First-principles data

## BN on WS2
HSE06 with r²SCAN's spin-orbit shift results
calculated band gap of WS<sub>2</sub>: 2.04 eV
calculated band gap of BN: 5.65 eV

## vertical BiOBr/PtTe<sub>2</sub> heterostructure of monolayers
HSE06 with r²SCAN's spin-orbit shift results
remark: unreliable, as it has next to no gap
calculated band gap of PtTe<sub>2</sub>: 0.646 eV
calculated band gap of BiOBr: 3.08 eV

## MgBr2 on SnSe
HSE06 with r²SCAN's spin-orbit shift results
calculated band gap of SnSe: 1.51 eV
calculated band gap of MgBr<sub>2</sub>: 5.90 eV

## vertical WTe<sub>2</sub>/Mo<sub>0.5</sub>W<sub>0.5</sub>S<sub>2</sub> heterostructure of monolayers
HSE06 with r²SCAN's spin-orbit shift results
calculated band gap of Mo<sub>0.5</sub>W<sub>0.5</sub>S<sub>2</sub>: 2.05 eV
calculated band gap of WTe<sub>2</sub>: 1.14 eV

## vertical Bi<sub>2</sub>Te<sub>2</sub>Se/HfNBr heterostructure of monolayers
HSE06 with r²SCAN's spin-orbit shift results
calculated band gap of HfNBr: 2.97 eV

## vertical MoSeTe/Mo<sub>0.25</sub>W<sub>0.75</sub>S<sub>2</sub> heterostructure of monolayers
HSE06 with r²SCAN's spin-orbit shift results
calculated band gap of Mo<sub>0.25</sub>W<sub>0.75</sub>S<sub>2</sub>: 2.05 eV
calculated band gap of MoSeTe: 1.59 eV

## BiOCl on MoSe2
HSE06 with r²SCAN's spin-orbit shift results
calculated band gap of MoSe<sub>2</sub>: 1.79 eV
calculated band gap of BiOCl: 3.51 eV

## vertical GeBi<sub>2</sub>Te<sub>4</sub>/WSTe heterostructure of monolayers
HSE06 with r²SCAN's spin-orbit shift results
remark: unreliable, as it has next to no gap
calculated band gap of WSTe: 1.65 eV

## vertical Sb<sub>2</sub>Te<sub>3</sub>/MoTe<sub>2</sub> heterostructure of monolayers
HSE06 with r²SCAN's spin-orbit shift results
calculated band gap of MoTe<sub>2</sub>: 1.37 eV
calculated band gap of Sb<sub>2</sub>Te<sub>3</sub>: 0.718 eV

## vertical ZrSe<sub>2</sub>/BiI<sub>3</sub> heterostructure of monolayers
HSE06 with r²SCAN's spin-orbit shift results
calculated band gap of BiI<sub>3</sub>: 2.16 eV
calculated band gap of ZrSe<sub>2</sub>: 1.08 eV

## vertical CdBr<sub>2</sub>/BiOBr heterostructure of monolayers
HSE06 with r²SCAN's spin-orbit shift results
calculated band gap of BiOBr: 3.08 eV
calculated band gap of CdBr<sub>2</sub>: 4.38 eV

## vertical AlOCl/SnS heterostructure of monolayers
HSE06 with r²SCAN's spin-orbit shift results
calculated band gap of SnS: 2.13 eV
calculated band gap of AlOCl: 7.51 eV

## vertical PtSSe/SnSb<sub>2</sub>Te<sub>4</sub> heterostructure of monolayers
HSE06 with r²SCAN's spin-orbit shift results
calculated band gap of SnSb<sub>2</sub>Te<sub>4</sub>: 0.585 eV
calculated band gap of PtSSe: 2.11 eV

## MoSTe on WTeSe
HSE06 with r²SCAN's spin-orbit shift results
calculated band gap of WTeSe: 1.49 eV
calculated band gap of MoSTe: 1.49 eV

## MoTe2 on BiClTe
HSE06 with r²SCAN's spin-orbit shift results
calculated band gap of BiClTe: 1.54 eV
calculated band gap of MoTe<sub>2</sub>: 1.37 eV

## MoSi2N4 on PtS2
HSE06 with r²SCAN's spin-orbit shift results
calculated band gap of PtS<sub>2</sub>: 2.62 eV
calculated band gap of MoSi<sub>2</sub>N<sub>4</sub>: 2.40 eV

## vertical ZnPS<sub>3</sub>/GaGeTe heterostructure of monolayers
HSE06 with r²SCAN's spin-orbit shift results
calculated band gap of GaGeTe: 1.58 eV
calculated band gap of ZnPS<sub>3</sub>: 3.43 eV

## ZrNCl on Mo0.75W0.25S2
HSE06 with r²SCAN's spin-orbit shift results
calculated band gap of Mo<sub>0.75</sub>W<sub>0.25</sub>S<sub>2</sub>: 2.06 eV
calculated band gap of ZrNCl: 2.88 eV

## vertical HfSSe/PdSe<sub>2</sub> heterostructure of monolayers
HSE06 with r²SCAN's spin-orbit shift results
calculated band gap of PdSe<sub>2</sub>: 2.25 eV
calculated band gap of HfSSe: 1.41 eV

## vertical GaGeTe/WTe<sub>2</sub> heterostructure of monolayers
HSE06 with r²SCAN's spin-orbit shift results
calculated band gap of WTe<sub>2</sub>: 1.14 eV
calculated band gap of GaGeTe: 1.58 eV

## vertical AlOCl/BiTeCl heterostructure of monolayers
HSE06 with r²SCAN's spin-orbit shift results
calculated band gap of BiTeCl: 1.54 eV
calculated band gap of AlOCl: 7.51 eV

## MgAl2S4 on ZrS3
HSE06 with r²SCAN's spin-orbit shift results
calculated band gap of ZrS<sub>3</sub>: 2.01 eV
calculated band gap of MgAl<sub>2</sub>S<sub>4</sub>: 3.02 eV

## vertical HfSe<sub>2</sub>/PtS<sub>2</sub> heterostructure of monolayers
HSE06 with r²SCAN's spin-orbit shift results
calculated band gap of PtS<sub>2</sub>: 2.62 eV
calculated band gap of HfSe<sub>2</sub>: 1.13 eV

## vertical CF/In2Se3-oct heterostructure of monolayers
HSE06 with r²SCAN's spin-orbit shift results
calculated band gap of In<sub>2</sub>Se<sub>3</sub>-oct: 1.50 eV
calculated band gap of CF: 4.91 eV